Simulation summary

Formula & Symmetry & System & Method & Result \\
\hline
CaZnGa$_{3}$ & No. 119 & - & HSE12 & elastic tensor component C$_{33}$ 143.9 GPa; elastic tensor component C$_{44}$ 47.75 GPa; Poisson's ratio from the Hill-averaged bulk and shear moduli 0.207; polycrystalline longitudinal sound velocity 4.735 km s⁻¹; polycrystalline shear wave velocity 2.879 km s⁻¹; Debye temperature (elastic) 351.9 K \\
Nb3Al3Si2C4 & P-3m1 & - & PBEsol & elastic tensor component C$_{33}$ 316.9 GPa; elastic tensor component C$_{44}$ 48.41 GPa; Poisson's ratio from the Hill-averaged bulk and shear moduli 0.309; polycrystalline longitudinal sound velocity 7.401 km s⁻¹; polycrystalline shear wave velocity 3.888 km s⁻¹; Debye temperature (elastic) 561.6 K \\
NaMgAsO4 & I-4 & - & PBEsol & elastic tensor component C$_{33}$ 50.95 GPa; elastic tensor component C$_{44}$ 19.84 GPa; Poisson's ratio from the Hill-averaged bulk and shear moduli 0.327; polycrystalline longitudinal sound velocity 4.888 km s⁻¹; polycrystalline shear wave velocity 2.477 km s⁻¹; Debye temperature (elastic) 332.7 K \\
Hf$_{6}$N$_{2}$O & No. 162 & - & HISS & elastic tensor component C$_{33}$ 380.0 GPa; elastic tensor component C$_{44}$ 118.8 GPa; Poisson's ratio from the Hill-averaged bulk and shear moduli 0.241; polycrystalline longitudinal sound velocity 5.170 km s⁻¹; polycrystalline shear wave velocity 3.018 km s⁻¹; Debye temperature (elastic) 401.7 K \\
Sn2PbC & I-42d & - & PBEsol & elastic tensor component C$_{33}$ 75.97 GPa; elastic tensor component C$_{44}$ 42.37 GPa; ω$_{max}$(Γ) of the simulation cell 494.1 cm-1; Poisson's ratio from the Hill-averaged bulk and shear moduli 0.308; polycrystalline longitudinal sound velocity 3.609 km s⁻¹; polycrystalline shear wave velocity 1.899 km s⁻¹ \\
V2CuSi & P4/mmm & - & HISS & elastic tensor component C$_{33}$ 356.6 GPa; elastic tensor component C$_{44}$ 123.7 GPa; Poisson's ratio from the Hill-averaged bulk and shear moduli 0.350 \\
Ti$_{2}$ZrMoN$_{4}$ & No. 187 & - & PBEsol & elastic tensor component C$_{33}$ 607.1 GPa; elastic tensor component C$_{44}$ 145.9 GPa; Poisson's ratio from the Hill-averaged bulk and shear moduli 0.273; polycrystalline longitudinal sound velocity 8.446 km s⁻¹; polycrystalline shear wave velocity 4.717 km s⁻¹; Debye temperature (elastic) 720.5 K \\
NaAgS & P4/nmm & - & PBEsol & elastic tensor component C$_{33}$ 80.83 GPa; elastic tensor component C$_{44}$ 18.94 GPa; Poisson's ratio from the Hill-averaged bulk and shear moduli 0.305; polycrystalline longitudinal sound velocity 4.066 km s⁻¹; polycrystalline shear wave velocity 2.154 km s⁻¹; Debye temperature (elastic) 268.0 K \\
Sc$_{5}$Al$_{3}$N$_{8}$ & No. 99 & - & PBEsol & elastic tensor component C$_{33}$ 428.4 GPa; elastic tensor component C$_{44}$ 187.3 GPa; Poisson's ratio from the Hill-averaged bulk and shear moduli 0.195; polycrystalline longitudinal sound velocity 10.24 km s⁻¹; polycrystalline shear wave velocity 6.303 km s⁻¹; Debye temperature (elastic) 954.0 K \\
YAgSe$_{2}$ & No. 156 & - & PBEsol & elastic tensor component C$_{33}$ 87.79 GPa; elastic tensor component C$_{44}$ 8.53 GPa; ω$_{max}$(Γ) of the simulation cell 208.7 cm-1; Poisson's ratio from the Hill-averaged bulk and shear moduli 0.385; polycrystalline longitudinal sound velocity 3.782 km s⁻¹; polycrystalline shear wave velocity 1.635 km s⁻¹ \\
Hf$_{2}$In & No. 194 & - & HSE06 & elastic tensor component C$_{33}$ 229.8 GPa; elastic tensor component C$_{44}$ 54.76 GPa; ω$_{max}$(Γ) of the simulation cell 177.5 cm-1; Poisson's ratio from the Hill-averaged bulk and shear moduli 0.292; polycrystalline longitudinal sound velocity 3.921 km s⁻¹; polycrystalline shear wave velocity 2.126 km s⁻¹ \\
La$_{2}$BiSb & No. 123 & - & HSE06 & elastic tensor component C$_{33}$ 131.4 GPa; elastic tensor component C$_{44}$ 21.16 GPa; Poisson's ratio from the Hill-averaged bulk and shear moduli 0.252; polycrystalline longitudinal sound velocity 3.695 km s⁻¹; polycrystalline shear wave velocity 2.128 km s⁻¹; Debye temperature (elastic) 213.8 K \\
Ta$_{3}$HfW$_{2}$ & No. 123 & - & HSE06 & elastic tensor component C$_{33}$ 287.1 GPa; elastic tensor component C$_{44}$ 51.88 GPa; Poisson's ratio from the Hill-averaged bulk and shear moduli 0.366; polycrystalline longitudinal sound velocity 4.076 km s⁻¹; polycrystalline shear wave velocity 1.873 km s⁻¹; Debye temperature (elastic) 240.1 K \\
alpha-silver aluminate & - & at 12 GPa & PBEsol & elastic tensor component C$_{33}$ 623.3 GPa; elastic tensor component C$_{44}$ 11.02 GPa; Poisson's ratio from the Hill-averaged bulk and shear moduli 0.372 \\
K$_{4}$TeSe & No. 123 & - & PBEsol & elastic tensor component C$_{33}$ 27.50 GPa; elastic tensor component C$_{44}$ 7.15 GPa; Poisson's ratio from the Hill-averaged bulk and shear moduli 0.288; polycrystalline longitudinal sound velocity 3.231 km s⁻¹; polycrystalline shear wave velocity 1.761 km s⁻¹; Debye temperature (elastic) 170.4 K \\
HfTaB$_{4}$ & No. 191 & - & r2SCAN & elastic tensor component C$_{33}$ 468.6 GPa; elastic tensor component C$_{44}$ 257.3 GPa; Poisson's ratio from the Hill-averaged bulk and shear moduli 0.180; polycrystalline longitudinal sound velocity 7.147 km s⁻¹; polycrystalline shear wave velocity 4.464 km s⁻¹; Debye temperature (elastic) 692.1 K \\